Formula  Symmetry  System  Functional  Remark  Result
ReCr2O6  P42/mnm  (100) surface, 4.5 Å film  r2SCAN  -  highest spin moment of any atom 2.446 μB
S1 Se4 Sr5  I4/mmm  neutral missing Se atom (v_Se) (site 2 of 2), 30-atom cell  r2SCAN  -  net spin magnetization integrated over the cell 0.000 μB; highest spin moment of any atom 0.000 μB
Nb1 Ni2 Ta1  Imma  -  LDA  doubtful: it includes the strain energy of another functional's geometry  mixing energy relative to TaNi and NbNi in the P4/nmm structure 1.137 meV/atom
Au2 Ba3 In7  C2/m  neutral interstitial B atom (Bᵢ), 36-atom cell, from the pure elements  PBEsol  -  formation energy E_f 2.2 eV